[r²SCAN] CoCuGa2 (P4/mmm): density ρ = 8.75 g cm⁻³, cohesion energy = 3.66 eV per atom, DOS at the Fermi level = 0.234 per eV per atom
[r2SCAN+U+rVV10] Ca7O32TlW8 (No. 81): density ρ = 6.61 g cm⁻³, energy relative to competing phases = 20 meV atom⁻¹
[r2SCAN+rVV10] Hf3O10Se2Zr3 (No. 7): density ρ = 8.37 g cm⁻³, cohesion energy = 7.42 eV per atom
[r2SCAN+U] CaPbV2O8 (C2/m): density ρ = 4.47 g cm⁻³, energy relative to competing phases = 28 meV atom⁻¹
[r²SCAN] Al7B16Ga5Mo16 (No. 35): density ρ = 7.48 g cm⁻³, energy relative to competing phases = 22 meV atom⁻¹, DOS at the Fermi level = 0.24 per eV per atom
[r²SCAN] Cu6Mg3Zn4Al4Se16 (P1): density ρ = 4.71 g cm⁻³, energy relative to competing phases = 34 meV atom⁻¹, cohesion energy = 3.52 eV per atom
[r²SCAN] CsNi2Si2 (I4/mmm): density ρ = 4.57 g cm⁻³, energy relative to competing phases = 231 meV atom⁻¹, cohesion energy = 4.02 eV per atom, DOS at the Fermi level = 0.50 per eV per atom
[r2SCANh] Mg15BeSi16As32 (P-4): density ρ = 3.64 g cm⁻³, energy relative to competing phases = 10 meV atom⁻¹
[r²SCAN] AcTiO3 (I4/mcm), no spin: density ρ = 8.41 g cm⁻³, cohesion energy = 6.84 eV per atom, DOS at the Fermi level = 0.36 per eV per atom
[r²SCAN] Cu4O12Si5 (No. 114): density ρ = 2.93 g cm⁻³, energy relative to competing phases = 103 meV atom⁻¹, cohesion energy = 5.68 eV per atom
[r²SCAN] CaGa2NiSiY (No. 119): density ρ = 4.98 g cm⁻³, energy relative to competing phases = 43 meV atom⁻¹, cohesion energy = 4.23 eV per atom, DOS at the Fermi level = 0.45 per eV per atom
[PBEsol] CPtZr2 (No. 63): density ρ = 10.35 g cm⁻³, energy relative to competing phases = 100 meV atom⁻¹, DOS at the Fermi level = 0.64 per eV per atom
[r²SCAN] AsN2Rb (No. 64): density ρ = 4.48 g cm⁻³, energy relative to competing phases = 306 meV atom⁻¹, cohesion energy = 3.29 eV per atom
[r²SCAN] Kurrol's salt (sodium metaphosphate) (No. 14): density ρ = 2.64 g cm⁻³, energy relative to competing phases = 7 meV atom⁻¹, cohesion energy = 5.00 eV per atom [experimental value: density = 2.54 g/cm³ (Kurrol's salt, monoclinic, single crystal, pycnometry or flotation)]
[r2SCAN+rVV10] AsHgK (No. 194): density ρ = 6.01 g cm⁻³, energy relative to competing phases = -40 meV atom⁻¹, cohesion energy = 2.02 eV per atom, DOS at the Fermi level = 0.03 per eV per atom
[r²SCAN] Na3O6Sr2Ta (No. 70): density ρ = 5.26 g cm⁻³, energy relative to competing phases = 19 meV atom⁻¹, cohesion energy = 5.31 eV per atom
[r²SCAN] HoNiSi2 (No. 71): density ρ = 7.28 g cm⁻³, energy relative to competing phases = 81 meV atom⁻¹, DOS at the Fermi level = 0.34 per eV per atom
[r2SCAN+D4] CuAl2O3(OH) (Cm): density ρ = 4.23 g cm⁻³, energy relative to competing phases = 107 meV atom⁻¹
[r²SCAN] La4O36Ta11V (No. 1): density ρ = 8.40 g cm⁻³, energy relative to competing phases = 19 meV atom⁻¹, cohesion energy = 7.31 eV per atom
[r²SCAN] Hf3TiSi4O16 (P-4m2): density ρ = 6.25 g cm⁻³, energy relative to competing phases = 44 meV atom⁻¹, cohesion energy = 7.00 eV per atom
[r²SCAN] In2Ni3Sb (No. 187): density ρ = 8.56 g cm⁻³, cohesion energy = 3.79 eV per atom, DOS at the Fermi level = 0.355 per eV per atom
[r²SCAN] AgOPTh (No. 166): density ρ = 8.63 g cm⁻³, energy relative to competing phases = 77 meV atom⁻¹, cohesion energy = 5.75 eV per atom
[r2SCAN+U] FeMg3O12Si4 (No. 6): density ρ = 4.38 g cm⁻³, energy relative to competing phases = 217 meV atom⁻¹
[r2SCAN+rVV10] W3TeS5 (P321): density ρ = 7.87 g cm⁻³, energy relative to competing phases = 26 meV atom⁻¹, cohesion energy = 5.52 eV per atom